DFT results

Formula	System	Theory	Remark	NQCC C_Q for ¹⁷O [MHz]	Quadrupolar asymmetry parameter η$_Q$
amorphous InGaZnO4 (cooled at 3 K/ps)	O atom (bonded to 2 In, 1 Ga and 1 Zn; 3.05 Å from the defect) at interstitial H (charge +1; as a hydroxyl; nearest metals Zn at 2.4 Å, In at 2.6 Å, In at 2.7 Å, Zn at 2.9 Å and Zn at 3.0 Å)	r²SCAN	such values missed their lab check; a learned potential made the glass	1.85	0.23